Task: estimate the LDA+SOC result for a 2D form of MoSeTe in #186 (4-layer slab) (remark: doubtful).
Answer: workfunction 3.75 eV